| Compound | Space group | System | Method | Remark | Isotropic HFCC of ²⁹Si [MHz] | Axial spin-dipolar term b of the ²⁹Si A-tensor (A∥ = a$_{iso}$ + 2b) [MHz] |
|---|---|---|---|---|---|---|
| diamond cubic Si | - | pair made of a substitutional carbon impurity and a substitutional platinum impurity (C$_{Si}$–Pt$_{Si}$), charge -1, spin 1/2, about Cs symmetry, nucleus: Si with 4 Si at 2.35 to 2.37 Å, 3.8 Å from the atom with the most spin, mean of 2 alike | HSE06 | the isotropic part lacks core polarization | -39.3 | -3.74 |
| 4H-SiC | P63mc | Co on Si's site, 4H polytype, charge -1, spin 2, on the hexagonal site of Si, about Cs symmetry, nucleus: Si with 4 C at 1.84 to 1.90 Å, 3.08 Å from the atom with the most spin | r²SCAN on HSE06 geometries | the ground state is unsure; the isotropic part lacks core polarization | -3.14 | -0.77 |